crystal & space group & theory & DOS at E$_F$ [per eV per atom] \\
\hline
Zr4PtN2 & Cmcm & r2SCAN & 0.48 \\
AlCo$_5$Fe$_2$B$_2$ & P4/mbm, no. 127 & r2SCAN & 0.29 \\
Pt$_7$Ge$_2$B$_2$ & Cmmm, no. 65 & r2SCAN & 0.21 \\
SrCa4Rh2 & Ima2 & r2SCAN & 0.55 \\
Bi$_2$Ga$_2$In$_5$ & Cmce, no. 64 & r2SCAN+rVV10 & 0.46 \\
BiNi$_2$SrSb & P2$_1$/m, no. 11 & r2SCAN & 0.55 \\
IrMnCr$_2$N & Pmm2, no. 25 & r2SCAN & 0.77 \\
ZnAg$_2$Ba$_3$ & P4/mmm, no. 123 & r2SCAN & 0.92 \\
L12 AgCu$_3$ & Pm-3m, no. 221 & r2SCAN & 0.29 \\
Y8Ge5P & I-4 & r2SCAN & 0.76 \\
NiNbP$_8$ & P-31c, no. 163 & r2SCAN & 0.25 \\
Ni2CoSi & P4/mmm & r2SCAN & 0.32 \\
GaPdRhTi & I-4m2, no. 119 & r2SCAN & 0.22 \\
Mn$_4$ScGe$_6$ & I-42m, no. 121 & r2SCAN & 0.27 \\
Ni$_9$CeSi$_4$ & I4/mcm, no. 140 & r2SCAN & 0.79 \\
Au$_6$PtHf$_2$ & C2/m, no. 12 & r2SCAN & 0.36 \\